| Compound | Symmetry | Case | Functional | Remark | Highest optical phonon frequency at Γ [cm^-1] |
|---|---|---|---|---|---|
| NiAl3 | Pmmm | +0.8% biaxial strain in the (001) plane | r²SCAN | without LO-TO splitting | 410 |
| ZrNi5As | P4/mmm | - | SevenNet-0 (machine-learned potential) | without LO-TO splitting | 260 |
| AuAgK2S2 | P-6m2 | - | GGA-PBEsol | without LO-TO splitting | 223 |
| SnBa2O2Te2 | P21/m | - | SevenNet-0 (machine-learned potential) | without LO-TO splitting | 527 |
| PtRb2F5 | P4/mmm | - | PET-MAD-S 1.6 (machine-learned potential) | without LO-TO splitting | 547 |
| Cd6SSeTe4 | P3m1 | - | Stillinger-Weber (force field) | without LO-TO splitting | 334 |
| MgSbF5 | Immm | - | GGA-PBEsol | without LO-TO splitting | 606 |
| Nb3HfN2 | P4mm | - | PET-OMat-S (machine-learned potential) | without LO-TO splitting | 607 |
| SnCuNi2 | Fm-3m | - | DFT-LDA | without LO-TO splitting | 233 |
| CuCaAs | P-62m | - | PET-MAD-S 1.6 (machine-learned potential) | without LO-TO splitting | 285 |
| triple perovskite Nb2NiBa3O9 | - | - | CHGNet 0.3.0 (machine-learned potential) | without LO-TO splitting | 732 |
| Sn2Pt2Mg3 | R-3m | - | HSE | without LO-TO splitting | 321 |